Within DFT (PBE), the rhombohedral ordered In0.2Ga0.8As (11-20) surface in R3m (6.2 Å thick film) is found to have a nearest-neighbor distance averaged over all atoms of 2.497 angstrom, a vertical distance between the film's topmost and bottommost nuclei of 4.934 angstrom and a closest atom–atom distance of 2.461 angstrom. Within DFT (PBEsol), the rhombohedral gallium selenide Ga2Se3 (0001) surface in R-3c (8.8 Å thick film) is found to have a nearest-neighbor distance averaged over all atoms of 2.555 angstrom, a vertical distance between the film's topmost and bottommost nuclei of 5.993 angstrom and a closest atom–atom distance of 2.499 angstrom. Within DFT (PBEsol), the monoclinic ordered W0.4Mo0.6 (100) surface in C2/m (12.8 Å thick film) is found to have a nearest-neighbor distance averaged over all atoms of 2.613 angstrom, a vertical distance between the film's topmost and bottommost nuclei of 11.19 angstrom and a closest atom–atom distance of 2.511 angstrom. Within DFT (PBEsol), the (10-10) surface of WN in P63mc (10.0 Å film) is found to have a nearest-neighbor distance averaged over all atoms of 1.986 angstrom, a vertical distance between the film's topmost and bottommost nuclei of 8.693 angstrom and a closest atom–atom distance of 1.954 angstrom. The (100) surface of CdHgS2 in Pmn21 (6.3 Å film) was studied in r2SCAN meta-GGA, where its nearest-neighbor distance averaged over all atoms equals 2.478 angstrom, its vertical distance between the film's topmost and bottommost nuclei equals 4.461 angstrom and its closest atom–atom distance equals 2.435 angstrom. Within DFT (PBEsol), the (110) surface of BeCo2Si in Fm-3m (5.6 Å film) is found to have a nearest-neighbor distance averaged over all atoms of 2.271 angstrom, a vertical distance between the film's topmost and bottommost nuclei of 3.890 angstrom and a closest atom–atom distance of 2.245 angstrom. Within DFT (PBEsol), the orthorhombic Hg2ZnSTe2 (010) surface in Imm2 (4.4 Å thick film) is found to have a nearest-neighbor distance averaged over all atoms of 2.529 angstrom, a vertical distance between the film's topmost and bottommost nuclei of 4.107 angstrom and a closest atom–atom distance of 2.370 angstrom. Within DFT (PBE), the B31 MnP (001) surface (5.9 Å thick film) is found to have a nearest-neighbor distance averaged over all atoms of 2.284 angstrom, a vertical distance between the film's topmost and bottommost nuclei of 5.177 angstrom and a closest atom–atom distance of 2.250 angstrom. Within PBE+D3(BJ), a freestanding sheet of monoclinic MoSSe in Pm (thickness 1 layer) is found to have a nearest-neighbor distance averaged over all atoms of 2.447 angstrom, a distance between the outermost atomic planes of 3.245 angstrom and a unit-cell parameter a of 3.215 angstrom. Within DFT (PBEsol), the tetragonal ordered Sn0.5Ge0.5O2 (001) surface in P-42_1m (6.1 Å thick film) is found to have a nearest-neighbor distance averaged over all atoms of 1.828 angstrom, a vertical distance between the film's topmost and bottommost nuclei of 5.060 angstrom and a closest atom–atom distance of 1.786 angstrom. Within DFT (PBE), the monoclinic silver copper oxide AgCuO2 (010) surface in C2/m (7.1 Å thick film) is found to have a nearest-neighbor distance averaged over all atoms of 1.939 angstrom, a vertical distance between the film's topmost and bottommost nuclei of 5.503 angstrom and a closest atom–atom distance of 1.839 angstrom. the Te-I (10-11) surface (5.3 Å thick film) was studied in DFT (PBE), where its nearest-neighbor distance averaged over all atoms equals 2.726 angstrom, its vertical distance between the film's topmost and bottommost nuclei equals 6.214 angstrom and its closest atom–atom distance equals 2.624 angstrom. Within PBE+D3(BJ), a sheet of HfSSe in P-3m1 (1 layer) is found to have a nearest-neighbor distance averaged over all atoms of 2.584 angstrom, a distance between the outermost atomic planes of 3.032 angstrom and a unit-cell parameter a of 3.669 angstrom. Within DFT (PBE), the cubic WSBr (001) surface in F-43m (5.0 Å thick film) is found to have a nearest-neighbor distance averaged over all atoms of 2.490 angstrom, a vertical distance between the film's topmost and bottommost nuclei of 2.887 angstrom and a closest atom–atom distance of 2.378 angstrom. Within DFT (PBEsol), the rhombohedral indium aluminum telluride InAlTe3 (0001) surface in R-3 (19.5 Å thick film) is found to have a nearest-neighbor distance averaged over all atoms of 2.798 angstrom, a vertical distance between the film's topmost and bottommost nuclei of 16.45 angstrom and a closest atom–atom distance of 2.766 angstrom. Within r2SCAN meta-GGA, the chalcopyrite CdGeAs2 (110) surface (6.4 Å thick film) is found to have a nearest-neighbor distance averaged over all atoms of 2.454 angstrom, a vertical distance between the film's topmost and bottommost nuclei of 5.060 angstrom and a closest atom–atom distance of 2.324 angstrom.